Simulation summary

According to r2SCAN+rVV10, a wurtzite Zn0.67Mg0.33O(0001) capacitor with short-circuited Au(111) electrodes (film 8 cation planes thick, ordered alloy with zigzag chains of the rarer cation, fcc Au electrodes strained to fit it, ideal sharp interfaces, uniformly polarized single domain, at the interface the polarization points away from) (remark: not checked against measurements; an electrode reconstructed) has an areal density of contacts from the film's O to the electrode's Au of 7.3 per nm², a shortest length of contacts from the film's O to the electrode's Au of 2.34 Å, a mean length of contacts from the film's O to the electrode's Au of 2.35 Å, an areal density of contacts from the film's Zn to the electrode's Au of 3.7 per nm², a shortest length of contacts from the film's Zn to the electrode's Au of 2.86 Å and a mean length of contacts from the film's Zn to the electrode's Au of 2.86 Å. According to ωB97M-V/SMD//B3LYP-D4, the aqueous cleavage of the Si-N bond of Si(OPO(OH)2)(OH)2-NHSiH3 (a cluster model of nitride in phosphoric acid) by HF with HCl (3 further explicit waters, etchant at 1 mol/L, its parts already together, associative path) (remark: this method missed its lab check; ωB97M-V's Si-N barriers are far below those from measured etch rates) has a Gibbs energy barrier at 25 °C (largest rise from the reactants or any minimum reached first) of 19.2 kJ/mol and a log10 of the Eyring rate per bond in s⁻¹ (25 °C, 1 mol/L of preassociated etchant) of 9.4. At the PBEsol + defect scattering theory level, the O_i-V_Al associate in Cu2Al3 (P-3m1, #164) (Al(1a) vacancy) (remark: not checked against measurements; only metastable, as the same atoms are lower as a pair) shows a residual resistivity in the dilute limit (averaged over directions) of 27.8 μΩ cm per at.%. According to BEEF-vdW on rev-vdW-DF2 geometries, an ordered monolayer of the phosphonic acid C18H39O3P (R-PO(OH)2 → RPO3H* + ½ H2, R = octadecyl) on adsorbate-free Cu(110) surface (surface density 3.19 molecules per nm², 2 in each cell) (remark: not checked against measurements) has a work function of the uncoated surface of 4.65 eV. At the HSE06 on r2SCAN geometries level, an O atom (bonded to 1 Ga and 2 Zn; 3.05 Å from the defect) at interstitial H (charge +1; as a hydroxyl; nearest metals Ga at 2.3 Å, Ga at 2.5 Å, Zn at 2.6 Å, Ga at 2.6 Å and Zn at 3.1 Å) in amorphous Ga-Zn-O with Ga:Zn = 5:1 (remark: such values missed their lab check; a learned potential made the glass) shows a quadrupole coupling C_Q of ¹⁷O of 6.27 MHz. According to RPBE on r2SCAN geometries, Pt diffusion by exchange with a vacancy in NbC (Fm-3m, #225) (on the Nb sublattice, in a pair with one Nb vacancy) (remark: the same calculation in r2SCAN missed its lab check; the ideal crystal is unstable in this method) has an activation energy of diffusion at a fixed vacancy concentration of 3.17 eV. According to PBEsol + Kubo-Greenwood, random substitution of nickel by vanadium in NiSi (Pnma, #62) (12.0 per 100 lattice sites, i.e. 24% of the Ni sublattice, ferromagnetic initialization, static lattice, directionally averaged, two-current model) (remark: spin mixing could raise it; a cell changed shape, which a film might not allow) has a residual resistivity of 205 μΩ cm and a residual resistivity per defect concentration of 17 μΩ cm per % of sites. At the r2SCAN meta-GGA level, Co_i in cubic BAs (F-43m, #216) (in the lowest-energy configuration along its migration path) (remark: not checked against measurements) shows an isotropic principal value of the elastic dipole (positive if it expands the crystal) (charge +1, Fermi level at the valence band top) of 9.3 eV. At the HISS level, H interstitial near the interface of SiO2 and Si0.75Ge0.25(110) strained to Si (on the a-SiO2 side, 4.3 Å from interface 1, bonds to Si: 1 at charge +1, 1 at charge -1) (remark: one site in one model; shallow levels aren't counted; its rebonding leaves an atom further out short of a bond) shows a stable charge with the Fermi level at the VBM of Si0.75Ge0.25 of 1 e and a stable charge with the Fermi level at the CBM of Si0.75Ge0.25 of -1 e. According to rev-vdW-DF2, HCOOH adsorbed on Ru(0001) precovered with 1.9 (MeCp) per nm² (1.59 nm² cell) has a shortest bond from adsorbate O to surface Ru of 2.20 Å, a longest O-C bond length within the adsorbate of 1.31 Å, a C-H bond length within the adsorbate of 1.10 Å and a O-H bond length within the adsorbate of 1.04 Å. At the r2SCAN+rVV10 level, the ligand transfer F* + Zn(CH3)2 → CH3* + ZnF(CH3), which hands CH3 to a top Zn atom (originally bonded to 5 F) on ZnF2(110) (1.65 nm² cell) shows a zero-point correction to the activation barrier (from the adsorbed state) of 0.00 eV, a zero-point correction to the transition-state energy (relative to the separated reactants) of 0.03 eV, a zero-point correction to the adsorption energy before reaction of 0.04 eV and a zero-point correction to the reaction energy (from the separated reactants to the separated products) of 0.00 eV. At the HSE06 hybrid DFT level, As on Ga's site near the interface of Al2O3 on cation-terminated In0.5Ga0.5As(001) (0.6 Å into the In0.5Ga0.5As from interface 1, the upper cation-terminated (001) face of In0.5Ga0.5As against Al2O3, at a site bonded to 2 As + 2 O) (remark: one site in one model) shows a net spin moment (charge state +2) of 0.00 μB, a length of the As atom's shortest bond, to O (charge state +2) of 1.705 Å and an intrinsic atomic orbital (IAO) charge of the As atom (charge state +2) of 1.19 e. At the r2SCAN+rVV10 level, a shorted capacitor of wurtzite Al0.67Sc0.33N (0001) between Mo(110) electrodes (8 cation planes thick, ordered alloy with zigzag chains of the rarer cation, at +2% biaxial strain, bcc Mo strained to fit the film, abrupt single-domain model, planes counted from the interface that the polarization points away from) (remark: not checked against measurements; the electrode is strained by up to 5.7%) shows a mean cation Bader charge in cation plane 7 of 2.22 e and a mean cation Bader charge in cation plane 8 of 2.05 e. At the r2SCAN + T-matrix and Boltzmann transport level, Sb_Te in ZnTe (-1 charge state, excluding phonon scattering by free carriers) (remark: this method missed its lab check on dopants that give free carriers; the defect's scattering is probably a little low; the change in the bonds probably reaches beyond the atoms calculated) shows a lattice thermal conductivity at 300 K (1e17 defects/cm³) of 18.1 W/(m K), a lattice thermal conductivity at 300 K (1e18 defects/cm³) of 18.1 W/(m K), a lattice thermal conductivity at 300 K (1e19 defects/cm³) of 18.0 W/(m K), a lattice thermal conductivity at 300 K (1e20 defects/cm³) of 17.3 W/(m K) and a lattice thermal conductivity at 300 K (1e21 defects/cm³) of 13.4 W/(m K). At the RPBE ΔSCF on r2SCAN+rVV10 geometries level, a surface Co atom (bonded to 9 Co, and to Cl and Ti of the adsorbate; 0.1 Å above the adsorbate-free surface's top heavy atom; one of 2 alike) beside the adsorbed product of the step TiCl3* → TiCl2* + Cl* (earlier: TiCl4 dissociates at its bond to Cl) on bare Co(0001) slab (areal coverage of 1.19 per square nanometer) (remark: its lab check passed, but had no case like this; the product may have lower forms; about the mean of a spin-split line) shows a core-level Co 2p3/2 binding-energy shift (relative to the substrate's own line) of -0.14 eV. At the r2SCAN ΔSCF on r2SCAN+rVV10 geometries level, a surface Hf atom (bonded to 4 O and 2 F, and to F of the adsorbate; 0.9 Å below the adsorbate-free surface's top heavy atom) beside reacted MoF6 (split into F5Mo (on Hf and O) and F (on Hf)) on fluorinated monoclinic HfO2(001) with 7.6 × 10¹⁴ bridging F atoms/cm² (areal coverage of 0.95 per square nanometer) (remark: its lab check passed, but had no case like this; one of several forms of this termination; the surface is metastable, as it has a lower form; its calibration, in a metal, may not carry over; other products may be lower; less sure for a transition metal in a compound) shows a core-level Hf 4f7/2 binding energy (from the vacuum level of the adsorbate-free surface, calibrated to one measured line) of 23.31 eV.